When the neutral Ga vacancy (VGa) (site 2 of 2) in MgGa2SnN4 (No. 6) (32-atom cell) is calculated with DFT-PBEsol, the net magnetic moment of the simulation cell (spin only) is 3 μ_B and the highest spin magnetic moment among all atomic sites is 0.590 μ_B.

When a Ga-on-Cd substitution (GaCd) in CdHg3STe3 (No. 160) (1 in 4) is calculated with hybrid DFT (HSE06) (remark: doubtful: it includes the strain energy of another functional's geometry), the ΔE_sub is 0.8 eV.

When In3Ga2P2Sb3 (No. 160) is calculated with PET-OMAD-S+D3(BJ) (machine-learned potential), the B_0 is 55 GPa.

We ran hybrid DFT (HSE06) on a Nb-on-vanadium substitution (Nb_{V}) in Ag2VAsO6 (No. 2) (1 in 4) and found that its ΔE_sub is -1.2 eV.

We ran hybrid DFT (HSE06) on HfPb5O8 (No. 66) (close pair) and found that its shortest Hf···Hf pair distance d_min is 3.244 Å.

We ran DFT (r2SCAN) on a TaCoAl2(110) slab (No. 123) (8.0 Å film) and found that its electron work function is 4.4 eV.

We ran DFT-PBEsol on V3Rh5 (No. 38) and found that its B_0 is 269 GPa.

When the (100) surface of Au5Ag2Al (Pbam) (8.4 Å film) is calculated with hybrid DFT (HSE06), the mean density of states in a window of roughly ±0.2 eV centred on E_F is 0.275 states/eV per atom.